First-principles data

r2SCAN-D4//PBE0-D3(BJ) run on gas-phase reaction TaCl4(NiPr2) → TaCl4 + NiPr2 (remark: not checked against measurements) finished: enthalpy of bond dissociation at 298 K = 290.0 kJ/mol
ωB97M-V//PBE0-D3(BJ) in PySCF run on gas-phase reaction GeCpCl3 → GeCl3 + Cp (remark: not checked against measurements) finished: enthalpy of bond dissociation at 298 K = 258.7 kJ/mol